Computed values

Within B2GP-PLYP-D3(BJ)//ωB97X-D3(BJ), the reaction CF2CFCF2(g) + e⁻ → CF2CFCF⁻(g) + F(g) (parent molecule: pentafluoroallyl radical) (remark: not checked against measurements) is found to have a minimum energy thermochemically required for the reaction at 0 K of 2.75 eV. Within PBE0-D3(BJ)//ωB97X-D3(BJ), the gas-phase dissociative electron attachment e⁻ + NbI5 → NbI4⁻ + I (remark: not checked against measurements) is found to have a minimum energy thermochemically required for the reaction at 0 K of -1.53 eV. Within B2GP-PLYP-D3(BJ)//ωB97X-D3(BJ), the gas-phase dissociative electron attachment e⁻ + Mg(tBu)Cl → Mg(tBu)⁻ + Cl (remark: not checked against measurements) is found to have a minimum energy thermochemically required for the reaction at 0 K of 3.82 eV. the gas-phase ion-pair dissociation e⁻ + SnOF2 → SnOF⁺ + F⁻ + e⁻ was studied in PBE0-D3(BJ)//ωB97X-D3(BJ) (remark: not checked against measurements; a ground state's spin is unsure), where its minimum energy thermochemically required for the reaction at 0 K equals 10.45 eV. the reaction CoClBr(g) + e⁻ → CoCl⁺(g) + Br(g) + 2e⁻ was studied in PBE0-D3(BJ)//ωB97X-D3(BJ) (remark: not checked against measurements), where its minimum energy thermochemically required for the reaction at 0 K equals 12.29 eV. Within B2GP-PLYP-D3(BJ)//ωB97X-D3(BJ), the gas-phase dissociative ionization e⁻ + GeH3(SiMe3) → GeH2(SiMe3) + H⁺ + 2 e⁻ (remark: not checked against measurements) is found to have a minimum energy thermochemically required for the reaction at 0 K of 16.95 eV. Within CCSD(T)//ωB97X-D3(BJ), the reaction H2NO(g) + e⁻ → NH2⁺(g) + O(g) + 2e⁻ (remark: not checked against measurements) is found to have a minimum energy thermochemically required for the reaction at 0 K of 14.82 eV. Within ωB97M-V//ωB97X-D3(BJ), the gas-phase dissociative electron attachment e⁻ + HtBu-amd → (CH3)3CNHC(CH2)NC(CH3)3 + H⁻ (parent molecule: N,N'-di-tert-butylacetamidine) (remark: not checked against measurements) is found to have a minimum energy thermochemically required for the reaction at 0 K of 3.33 eV. the gas-phase dissociative ionization e⁻ + BMe(OH) → BMe + OH⁺ + 2 e⁻ was studied in ωB97M-V//ωB97X-D3(BJ) (remark: not checked against measurements), where its minimum energy thermochemically required for the reaction at 0 K equals 18.05 eV. Within r2SCAN-D4//ωB97X-D3(BJ), dissociative electron capture by gaseous AlH2(NiPr2) to form the AlH2⁻ anion and neutral NiPr2 (remark: not checked against measurements) is found to have a minimum energy thermochemically required for the reaction at 0 K of 2.74 eV. the gas-phase dissociative electron attachment e⁻ + InMe2(SH) → InMe2 + SH⁻ was studied in B2GP-PLYP-D3(BJ)//ωB97X-D3(BJ) (remark: not checked against measurements), where its minimum energy thermochemically required for the reaction at 0 K equals 1.21 eV. the gas-phase dissociative ionization e⁻ + AuCl(CNMe) → AuCl⁺ + CNMe + 2 e⁻ (CNMe: methyl isocyanide) was studied in CCSD(T)//ωB97X-D3(BJ) (remark: not checked against measurements), where its minimum energy thermochemically required for the reaction at 0 K equals 13.21 eV.